Calculated properties

OH-terminated α-cristobalite SiO$_2$(101), 4.9 single SiOH/nm², reaction O-Sn(NMe2)3* + H → O-Sn(NMe2)2(NMeCH2)* + H2 (hydrogen abstraction by a radical; following O-H* + Sn(NMe2)4 → O-Sn(NMe2)3* + HNMe2; the grafted Sn is bonded to one O of the surface), cell cross-section 1.63 nm² parallel to the surface by RPBE//r2SCAN+rVV10 (remark: not checked against measurements) -> adsorption energy before reaction (negative if bound) 0.00 eV, energy of the separated products relative to the separated reactants -0.70 eV, ΔE$_{rxn}$ from the separated reactants to the adsorbed products, prior to desorption -0.70 eV, E$_{des}$ of the gaseous product 0.00 eV
Al$_{0.75}$Sc$_{0.25}$N, layered hexagonal, buckling suppressed by constraint, Ga dopant on 16.7% of cation sites, in-plane cell vectors of the wurtzite phase's (0001) plane scaled by 0% biaxial strain, one special quasi-random Al$_{28}$Sc$_{12}$Ga$_8$N$_{48}$ cell by r2SCAN (remark: not checked against measurements) -> lattice constant a 3.231 angstrom, unit-cell parameter c 4.583 angstrom
neutral Mg atom interacting with a neutral Kr atom in vacuum, lowest state identified, atoms colliding head-on, vs. initial relative kinetic energy by scalar-relativistic Hartree-Fock (remark: not checked against measurements) -> minimum approach distance at an energy of 1 eV 2.593 angstrom, minimum approach distance at an energy of 3 eV 2.073 angstrom, minimum approach distance at an energy of 10 eV 1.657 angstrom, minimum approach distance at an energy of 30 eV 1.329 angstrom, minimum approach distance at an energy of 100 eV 0.969 angstrom, minimum approach distance at an energy of 300 eV 0.710 angstrom
the gas-phase dissociative electron attachment e⁻ + IrOI2 → IrI2⁻ + O by ωB97M-V//ωB97X-D3(BJ) (remark: not checked against measurements; unsure, as CCSD(T) disagrees; includes a large, rough spin-orbit shift) -> thermochemical threshold at 0 K 0.75 eV
Lu substituting for Al at the 180° domain wall on (21-30) in wurtzite AlN, IDB* domain wall, kink-to-kink distance 2½ cells, step carried by the kinks already present, charge state q = 0, planar defect density of 1 per 82 Å² of wall by r2SCAN on r2SCAN+rVV10 geometries (remark: not checked against measurements) -> barrier to the wall stepping through the defect in the more favourable direction 0.832 eV, harder-direction activation barrier for a domain-wall step across the defect 0.855 eV, ΔE$_{barrier}$ for the DW to pass the defect, overall, easier direction 1.136 eV, highest overall energy barrier for domain-wall motion past the defect in the harder direction 1.156 eV, DW migration barrier, defect-free, same wall area 1.027 eV
amorphous In-Ga-Zn oxide (In:Ga:Zn = 2:1:1), Zn atom (bonded to 4 O; 2.35 Å from the defect) at interstitial H (charge -1; as H on metal; nearest metals In at 1.7 Å, Zn at 2.3 Å, Ga at 3.0 Å, In at 3.4 Å and In at 3.4 Å) by r2SCAN (remark: not checked against measurements; a learned potential made the glass; usually not the lowest form at this charge; without the cell's charged background, about 0.2 eV higher per unit of positive charge; with the core hole its sign may differ) -> Zn 1s binding energy shift without final-state effects, relative to the Zn average in the defect-free film 0.09 eV, Zn 1s BE shift (initial state only, same atom, defective minus pristine) 0.08 eV
amorphous form of InGaZnO$_4$, random O atom, without defects by r2SCAN with half a core hole (remark: such values missed their lab check; a learned potential made the glass) -> centroid of the O K-edge X-ray absorption spectrum between 528 and 548 eV, broadened by 1 eV, aligned to the experimental peak of ZnO and averaged over the 6 sites where O is coordinated by 2 In, 1 Ga and 1 Zn 538.82 eV, centre of gravity of the oxygen K-edge absorption spectrum in the range 528–548 eV (broadened by 1 eV, calibrated to the experimental ZnO peak), mean for the 3 sites with 2 In and 2 Zn nearest neighbours 538.68 eV, centre of gravity of the oxygen K-edge absorption spectrum in the range 528–548 eV (broadened by 1 eV, calibrated to the experimental ZnO peak), mean for the 3 sites with 3 In and 1 Ga nearest neighbours 538.87 eV, centre of gravity of the oxygen K-edge absorption spectrum in the range 528–548 eV (broadened by 1 eV, calibrated to the experimental ZnO peak), mean for the 5 sites with 3 In and 1 Zn nearest neighbours 538.55 eV, centre of gravity of the oxygen K-edge absorption spectrum in the range 528–548 eV (broadened by 1 eV, calibrated to the experimental ZnO peak), mean for the 5 sites with 1 In and 2 Ga nearest neighbours 539.00 eV, centroid of the O K-edge X-ray absorption spectrum between 528 and 548 eV, broadened by 1 eV, aligned to the experimental peak of ZnO and averaged over the 3 sites where O is coordinated by 1 In, 2 Ga and 1 Zn 538.93 eV
free-standing (111) slab of monoclinic (P21/c) HfO$_2$ with 5 cation layers, 1 H$_2$O adsorbed on each surface per 49 Å² cell by r2SCAN on r2SCAN+rVV10 geometries (remark: not checked against measurements; sensitive to the arrangement of H) -> absolute value of the vacuum-level discontinuity across the film 0.00 eV
OH-terminated wz-CoO(0001), 5.7 bridge-bonded OH per nm², a model for cobalt's native oxide, reaction HfCl4 → HfCl3* + Cl* at a full inhibitor layer of butanethiol (bound by BuSH + OH* → C4H9S* + H2O; 5.7 per nm²), less one molecule per cell,, cell footprint 1.40 nm² by r2SCAN+rVV10 (remark: not checked against measurements; in the adsorbed product the ligand only bridges to the surface; other bonds change too) -> reaction energy with the products still adsorbed, referenced to the separated reactants -1.17 eV
HfZrO4 (P21), Mg on Zr's site, an ordered alloy by r2SCAN with HSE06 band edges (remark: a further charge may be stable) -> maximum stable charge state, q$_{max}$ 0.00 e, lowest thermodynamically stable charge state -2 e
tetragonal Nb$_4$KO$_5$F (P4/mmm), after r2SCAN structural relaxation by LAK + Boltzmann transport with a constant mean free path (remark: not checked against measurements) -> orbital MR (B ⊥ I, Bλ = 100 T nm, three-axis average) 0.51 %, orbital MR (B ⊥ I, Bλ = 1000 T nm, three-axis average) 31 %, longitudinal orbital MR ratio [ρ(B) − ρ(0)]/ρ(0) at Bℓ = 100 T nm, three-axis mean 0.036 %, longitudinal orbital MR ratio [ρ(B) − ρ(0)]/ρ(0) at Bℓ = 1000 T nm, three-axis mean 0.83 %
amorphous In-Ga-Zn-O (In:Ga:Zn = 4:2:3), O atom (neighbours Zn at 1.98 Å (which has 4 O), Zn at 2.03 Å (4 O), In at 2.15 Å (5 O), In at 2.28 Å (4 O); 2.82 Å from the defect) at an O vacancy (charge 0; the missing O was bonded to 2 In and 2 Zn; nearest metals In at 2.1 Å, Zn at 2.1 Å, Zn at 2.6 Å, In at 3.2 Å and In at 3.5 Å) by r2SCAN (remark: not checked against measurements; a learned potential made the glass; it may ionize in a larger cell; includes a lasting rearrangement of the glass; with the core hole its sign may differ) -> O 1s binding energy shift without final-state effects, relative to the O average in the defect-free film 0.45 eV, O 1s BE shift (initial state only, same atom, defective minus pristine) 0.89 eV
gas-phase dissociative electron attachment e⁻ + RhCp2 → RhCp + Cp⁻ by B2GP-PLYP-D3(BJ)//ωB97X-D3(BJ) (remark: not checked against measurements) -> thermochemical threshold at 0 K 2.30 eV
Ta(CH$_3$)$_3$Cl$_2$(ad) + Al(N(CH$_3$)$_2$)3(ad) → Ta(CH$_3$)$_3$Cl(ad) + Al(N(CH$_3$)$_2$)3Cl(ad) on Al$_3$Ta(110) (Al-terminated) by harmonic transition-state theory on rev-vdW-DF2 (remark: this method missed its lab check on barriers; an adsorbed state has a lower form, perhaps behind a barrier) -> log10 k$_{fwd}$ (s⁻¹ per site, unit coverages) at 200 °C 4.9, log10 k$_{fwd}$ (s⁻¹ per site, unit coverages) at 300 °C 5.8, log10 k$_{fwd}$ (s⁻¹ per site, unit coverages) at 400 °C 6.4
a (001) superlattice of perovskite SrTiO3 and LaAlO3, 1 and 1 cation planes in turn, stress-free by PBEsol (remark: not checked against measurements) -> total energy relative to the perovskite end members (0.5 SrTiO$_3$ + 0.5 LaAlO$_3$) 26.4 meV per formula unit
clean Pt(111), one impact of a neutral 6.8 eV Xe atom, angle to normal: 30°, impact parameters: 1.34 Å and 1.09 Å (two top-layer Pt atoms), slab temperature: 0 K, time: at max. force on projectile by r2SCAN molecular dynamics (remark: one trajectory, not a mean) -> force felt by the impacting particle 13.4 eV/Å, projectile–Pt nearest-neighbor distance 2.13 angstrom, projectile position along the inward surface normal, with the highest host atom as zero -1.97 angstrom, kinetic energy carried by the projectile 2.89 eV
O vacancy in an O-enriched stack of amorphous Al$_2$O$_3$ between Mo(110) electrodes, 6.2 extra O per nm², in amorphous Al$_2$O$_3$, 6.0 Å from the outermost electrode layer at interface 1, site with 3 Al nearest neighbours, areal density 8.9×10¹³ cm⁻² by r2SCAN (remark: one site in one model; includes a wider rearrangement of the stack; a lone defect's would differ; not checked against measurements) -> formation energy at the Fermi energy of the electrode, using the O$_2$ molecule as the chemical potential reference 5.54 eV, reaction energy for O scavenging from this site by the electrode, interstitial incorporation in its interior (negative = exothermic) 4.41 eV, E(O moved to nearer interface) − E(O at this site) 0.77 eV
gas-phase reaction SbH2(SH) → SbH2 + SH by a collision-limit estimate on CCSD(T)//PBE0-D3(BJ) (remark: not checked against measurements) -> log10(k∞,max/s⁻¹) at 200 °C -9.8, log10(k∞,max/s⁻¹) at 300 °C -5.1, log10(k∞,max/s⁻¹) at 400 °C -1.9
the gas-phase reaction [NbCl5]2 → 2 NbCl5 by ωB97M(2)//PBE0-D3(BJ) (remark: not checked against measurements) -> ΔH$_{diss}$(298 K) 68.3 kJ mol⁻¹
(2×1) Si(100) with one hydrogen atom chemisorbed on each atom of the surface dimers, etch step (*Si)2(*SiH)Si(OH) + H2O(g) → (*Si)(*SiH)Si(OH)2 + *SiH (H2O breaking the Si-Si back bond), computational cell spanning 1.18 nm² in the surface plane by r2SCAN+rVV10 -> outward dipole moment of the cell at the TS relative to the unreacted surface 0.28 e Å, q$_{Hirshfeld}$(reacting O, TS) -0.15 e, q$_{Hirshfeld}$(reacting H, TS) 0.08 e, change Δp in the outward component of the cell's electric dipole moment from the starting surface to the final state with products adsorbed 0.09 e Å
ZrO$_2$:Ge (Pca2₁, Ge on 6.25% of cation sites), film orientation (001), biaxial strain +1%, one Zr$_{30}$Ge$_2$O$_{64}$ SQS, switching path: uniform, via Pbcm, oxygen through the cation planes by r2SCAN+rVV10 -> average volume per cation in the transition-state structure 33.25 Å³, calculated electronic band gap (at the transition state) 3.77 eV
the gas-phase dissociation AlMe(NH3) → AlMe + NH3 by PBE0-D3(BJ)//ωB97X-D3(BJ) (remark: not checked against measurements) -> ΔE$_{diss}$(0 K) 0.46 eV
amorphous In-Ga-Zn-O (In:Ga:Zn = 2:3:1), O vacancy holding one H (charge 0; as H on metal; the missing O was bonded to 1 In and 2 Ga; nearest metals In at 1.8 Å, Ga at 1.9 Å, Ga at 2.4 Å, Zn at 2.8 Å and In at 3.0 Å) by LAK on r2SCAN geometries (remark: not checked against measurements; a learned potential made the glass; this form is never the stable one in HSE06) -> In, Ga and H hyperfine-induced ESR width (SD of the full spectrum about its centre) 118.9 mT, rms EPR linewidth ΔB$_{rms}$ (whole pattern, In, Ga and H hyperfine structure, top-contributing nucleus left out) 70.5 mT, participation ratio (PR) of the spin density as a fraction of a roughly 170-atom cell 0.050
single Co adatom on clean NiAl(110), adsorption only, no surface reaction by RPBE (remark: the same calculation in r2SCAN+rVV10 missed its lab check) -> energy released on adsorbing a free atom from vacuum (positive if exothermic) 2.95 eV
the gas-phase ion-pair formation e⁻ + GeCl3(NH2) → GeCl3⁻ + NH2⁺ + e⁻ by ωB97M-V//ωB97X-D3(BJ) (remark: not checked against measurements) -> thermochemical threshold at 0 K 10.77 eV
reaction Rh(Cp)* + H* → Rh* + CpH* on Rh(211) by r2SCAN+rVV10//rev-vdW-DF2 (remark: the same calculation in rev-vdW-DF2 missed its lab check; only an estimate, as no saddle converged; the slab's lower magnetic state isn't used) -> E$_{TS}$ − E$_{IS}$, with the reactants adsorbed separately as the initial state 0.94 eV
transition state for the gas-phase protolysis reaction AlF$_3$ + H$_2$O$_2$ → Al(OOH)F$_2$ + HF, S = 0 pathway by ωB97X-D3(BJ) -> interatomic distance R(H-F) of the incipient bond 0.95 angstrom, MBO of the forming H–F bond 0.86
N on O's site in amorphous In-Ga-Zn oxide (In:Ga:Zn = 1:2:1), at an O site originally bonded to Zn at 1.93 Å, Zn at 1.94 Å, Zn at 2.01 Å, Ga at 2.02 Å by HSE06 (remark: a learned potential made the glass; not checked against measurements, and a related check on crystals missed; the RPA puts such levels lower in energy; one site in one model) -> E$_{CBM}$ - E(−1/+1) 0.89 eV
gaseous ZnMe(tBu), name: (tert-butyl)(methyl)zinc by binary-encounter-Bethe (BEB) theory on Hartree-Fock orbitals with an ωB97M-V threshold (remark: not checked against measurements) -> Maxwell-averaged electron ionisation rate coefficient ⟨σv⟩ at T$_e$ = 2 eV 4.9e-16 m³/s, Maxwell-averaged electron ionisation rate coefficient ⟨σv⟩ at T$_e$ = 3 eV 3.5e-15 m³/s, Maxwell-averaged electron ionisation rate coefficient ⟨σv⟩ at T$_e$ = 5 eV 2.2e-14 m³/s, Maxwell-averaged electron ionisation rate coefficient ⟨σv⟩ at T$_e$ = 10 eV 1.1e-13 m³/s
amorphous In-Ga-Zn oxide (In:Ga:Zn = 1:3:6), Zn atom (bonded to 6 O; to 4 O without the defect; 2.48 Å from the defect) at interstitial H (charge +1; as a hydroxyl; nearest metals Ga at 2.3 Å, Zn at 2.5 Å, In at 2.6 Å, In at 2.9 Å and Ga at 2.9 Å) by r2SCAN (remark: such values missed their lab check; a learned potential made the glass) -> ⁶⁷Zn quadrupole coupling constant (C_Q) -27.0 MHz, EFG asymmetry parameter η 0.12
aqueous conversion of [In(CH5N)(H2O)5]³⁺ (octahedral, singlet, ligand bound by 1 amine N) to [In(CH5N)(H2O)6]³⁺ (pentagonal bipyramidal, singlet, ligand bound by 1 amine N), balanced by liquid water; ligand, in any protonation state: methylamine by ωB97M-V/SMD//B3LYP-D4 with no outer waters (remark: not checked against measurements) -> standard free energy change ΔG° at 25 °C 11.6 kJ mol⁻¹
β-Si3N4(0001) with 6.0 NH2 and 6.0 NH per nm², etch step (*N)Si(OH)3 + H2O(g) → *NH + Si(OH)4(g) (H2O breaking the last Si-N back bond; once the site has reacted with 2 H2O), 1.50 nm² cell by HSE06-D3(BJ)//r2SCAN+rVV10 (remark: r2SCAN+rVV10 missed its lab check on barriers) -> E$_a$ from the adsorbed state 1.82 eV, ΔE$_{TS}$ (relative to the separated reactants) 1.29 eV, reverse reaction barrier with the products still adsorbed 2.52 eV